Q: What does r²SCAN give for interstitial F in α-Ga2O3 in R-3c (charge -1)?
A: The F-Ga bond length (2 nearest Ga atoms) is 1.89 Å, the stretching force constant between fluorine and each of its 2 nearest gallium atoms is 8.0 eV/Å², the F-O bond length (6 nearest O atoms) is 2.28 Å and the stretching force constant between fluorine and each of its 6 nearest oxygen atoms is 6.9 eV/Å².